First-principles data

HSE06+D3, of the electrons alone, at long wavelengths gives rhombohedral GaZnPS (R3m) a birefringence magnitude of 0.055 and a refractive index n of 2.613.

DFT-r2SCAN gives ferroelectric NaNO2 a d_h of 1.9 pC/N, an algebraically smallest principal piezoelectric strain constant under a polar-axis field of -0.84 pC/N, a max. piezoelectric shear coefficient d_shear of 22.0 pC/N and a k²_max (thickness-shear mode) of 6.5 %.

r2SCAN+rVV10, harmonic predicts that Y2SeI2 (R-3m) has a softest cell-doubling zone-boundary phonon in r2SCAN (imaginary frequencies given as negative) of 14 cm-1, an ω_max(Γ) (r2SCAN, no LO-TO splitting) of 230 cm-1, a lowest optical phonon frequency ω_opt(Γ) in r2SCAN (< 0 if imaginary) of 61 cm-1, a r²SCAN mean phonon frequency of 123 cm-1, a r2SCAN zero-point vibrational energy of 22.8 meV per atom and a high-to-low edge ratio of the lowest-lying vibrational band gap at the r2SCAN level (1 if no gap opens) of 1.11.

anisotropic Eliashberg theory in PBEsol predicts that tetragonal OsHf3 (I-42m) has a critical temperature within the anisotropic Migdal–Eliashberg formalism of 7.5 K.

Boltzmann equation in r2SCAN+rVV10 gives rhombohedral Mo3Te3Br (R-3) a coherence fraction κ_C/(κ_P + κ_C) at 300 K from r2SCAN BTE calculations of 1.64 % and a mean relative spectral width of the phonon modes at 300 K from Boltzmann transport theory at the r²SCAN level of 1.10 %.

DFT-r2SCAN gives a (102)-oriented tetragonal ordered Sc0.25Al0.75N surface (I-42m) an ionization potential of 5.07 eV.

Boltzmann equation in r2SCAN predicts that tetragonal Ga2Sr3O6 (I4/mmm) has a coherence fraction κ_C/(κ_P + κ_C) at 300 K from r2SCAN BTE calculations of 9.69 %, a maximum-to-minimum directional phonon thermal conductivity ratio at 300 K from the r²SCAN functional of 1.37, a minimum over directions of the r2SCAN lattice thermal conductivity (LTC) at 300 K of 4.52 W/m-K, a r2SCAN average phonon linewidth-to-frequency ratio at 300 K of 3.0 % and an average lattice thermal conductivity at 300 K from the Boltzmann transport equation with r2SCAN of 5.64 W/m-K.

r2SCAN+rVV10 gives hexagonal FeSc6As2 (P-62m) a spectral width of the hyperbolic region of 0.00 eV, a CIELAB chroma of 9, a CIELAB lightness of 72, an a* of 0.00, a CIELAB b* of 9 and a lowest plasma energy ħω_p over all polarisations of 1.73 eV.

vdW-DF3-opt2 predicts that LiNbO3-type ZnTiO3 (R3c) has a theoretical density of 5.18 g/cm^3 and an energy above the lowest-energy combination of other phases of 36 meV per atom. When ZnTiO3 (R-3) is measured, the density is 5.12 g/cm³ (298 K).

DFT-r2SCAN gives SrNi2P4 (Fddd) a line resistivity at 8 nm linewidth and 300 K (square cross-section, r2SCAN with any spin-orbit coupling correction) of 54.7 μΩ-cm, a Drude relaxation time at 300 K (r2SCAN, with any spin-orbit correction) of 13.9 fs, an electrical resistivity due to phonon scattering at 77 K in the Ziman approximation, using r2SCAN with any correction for spin-orbit interaction of 5.59 μΩ-cm, a bare plasma frequency from the r2SCAN functional, after any correction for spin-orbit effects of 2.89 eV, a r2SCAN phonon-limited temperature coefficient of resistivity α at 300 K with any correction for spin-orbit coupling of 0.388 % per K and a resistivity anisotropy ρ_max/ρ_min (r2SCAN, with any spin-orbit correction) of 1.49.

HSEsol predicts that tetragonal SnCdRb2S4 (I-42m) has a static relative permittivity of 7.8.

DFT-r2SCAN gives Ti6VO12 (R-3) a largest atomic magnetic moment of 1.71 Bohr magnetons, a J_s of 0.31 T, a spin polarization ratio at the Fermi energy (absolute value) of 100 % and a ferromagnetic stabilization energy relative to the lowest competing magnetic order of 129 meV per magnetic atom.